Computed values

DFT-r2SCAN gives Ta2Zn3Ge in P63/mmc a Zn–Zn nearest-neighbor distance of 2.37 Å, a closest Zn–Ge contact distance of 2.57 Å and a closest Ta–Ge contact distance of 2.88 Å.
DFT-r2SCAN gives CaY<sub>3</sub>Mn<sub>4</sub>Si<sub>4</sub> in P4mm a closest Mn–Si contact distance of 2.54 Å, a closest Y–Si contact distance of 2.99 Å and a closest Ca–Si contact distance of 3.01 Å.
r2SCAN+rVV10 gives NH<sub>4</sub>(HF)<sub>7</sub>F in P2<sub>1</sub>/c a closest H–F contact distance of 0.96 Å and a closest N–H contact distance of 1.02 Å.
DFT-r2SCAN predicts that MnRu2 in C2/m has a closest Mn–Ru contact distance of 2.60 Å and a Ru–Ru nearest-neighbor distance of 2.62 Å.
r2SCAN+rVV10 predicts that C7H4Cl5FOTi in P21/c has a closest Ti–Cl contact distance of 2.20 Å.
DFT-r2SCAN gives Ca<sub>2</sub>Pd<sub>3</sub>P<sub>3</sub> in Immm a P–P nearest-neighbor distance of 2.20 Å, a closest Pd–P contact distance of 2.35 Å, a closest Ca–Pd contact distance of 3.05 Å and a closest Ca–P contact distance of 3.07 Å.
DFT-r2SCAN predicts that Ca<sub>3</sub>Au<sub>3</sub>Al in C2/m has a closest Au–Al contact distance of 2.53 Å, an Au–Au nearest-neighbor distance of 2.82 Å and a closest Ca–Au contact distance of 3.06 Å.
DFT-r2SCAN gives ThCoC2 in Amm2 a C–C nearest-neighbor distance of 1.41 Å, a closest Co–C contact distance of 1.96 Å and a closest Th–C contact distance of 2.74 Å.
DFT-r2SCAN predicts that CrCoNiRh in Pmmm has a closest Co–Rh contact distance of 2.56 Å and a closest Cr–Ni contact distance of 2.56 Å.
r2SCAN+U gives Tl<sub>2</sub>Cu<sub>3</sub>PdF<sub>12</sub> in C2 a closest Cu–F contact distance of 1.90 Å, a closest Pd–F contact distance of 1.92 Å and a closest Tl–F contact distance of 2.77 Å.
DFT-r2SCAN predicts that Y<sub>5</sub>Rh<sub>2</sub>Au<sub>2</sub> in Cmce has a Rh–Rh nearest-neighbor distance of 2.74 Å, a closest Y–Rh contact distance of 2.91 Å and a closest Y–Au contact distance of 2.98 Å.
DFT-r2SCAN gives Ba<sub>2</sub>MgZn<sub>4</sub>In<sub>3</sub> in P-4m2 a closest Zn–In contact distance of 2.76 Å, a closest Mg–Zn contact distance of 2.81 Å and a closest Ba–In contact distance of 3.59 Å.
DFT-r2SCAN gives Ba<sub>2</sub>Zn<sub>6</sub>Si<sub>3</sub> in P-62m a closest Zn–Si contact distance of 2.49 Å and a closest Ba–Si contact distance of 3.34 Å.
r2SCAN+U predicts that Cl$_{6}$I$_{2}$K$_{3}$U in C2/m, monoclinic has a closest U–Cl contact distance of 2.53 Å, a closest K–Cl contact distance of 3.26 Å and a closest K–I contact distance of 3.37 Å.
DFT-r2SCAN gives YbNi<sub>2</sub>Ge in P6<sub>3</sub>/mmc a closest Ni–Ge contact distance of 2.38 Å and a closest Yb–Ni contact distance of 2.79 Å.
r2SCAN+rVV10 predicts that InAlTe<sub>3</sub> in P2<sub>1</sub>/c has a closest Al–Te contact distance of 2.60 Å and a closest In–Te contact distance of 2.83 Å.
DFT-r2SCAN predicts that CaPt2Ge in Cmcm has a closest Pt–Ge contact distance of 2.52 Å and a closest Ca–Ge contact distance of 2.93 Å.
DFT-r2SCAN gives ZrTaCu<sub>2</sub>Ge<sub>4</sub> in P4mm a closest Cu–Ge contact distance of 2.45 Å, a Ge–Ge nearest-neighbor distance of 2.63 Å, a closest Ta–Ge contact distance of 2.74 Å and a closest Zr–Ge contact distance of 2.77 Å.
r2SCAN+U gives Ce<sub>6</sub>RuBr<sub>10</sub> in P-1 a closest Ce–Ru contact distance of 2.72 Å and a closest Ce–Br contact distance of 2.91 Å.
DFT-r2SCAN gives DyRhGe in Pnma a closest Rh–Ge contact distance of 2.54 Å and a closest Dy–Rh contact distance of 2.98 Å.
DFT-r2SCAN predicts that Hf2FeNi in P4/mmm has a closest Hf–Fe contact distance of 2.72 Å and a closest Hf–Ni contact distance of 2.75 Å.
DFT-r2SCAN predicts that Ta<sub>3</sub>GaSi in Cmmm has a Si–Si nearest-neighbor distance of 2.41 Å, a Ga–Ga nearest-neighbor distance of 2.42 Å, a closest Ta–Si contact distance of 2.55 Å and a closest Ta–Ga contact distance of 2.63 Å.
DFT-r2SCAN predicts that MgCo<sub>2</sub>Ga in P4/mmm has a closest Co–Ga contact distance of 2.49 Å and a closest Mg–Co contact distance of 2.66 Å.
DFT-r2SCAN gives Yb<sub>5</sub>Ru<sub>2</sub>O<sub>12</sub> in C2/m a closest Ru–O contact distance of 1.92 Å and a closest Yb–O contact distance of 2.20 Å.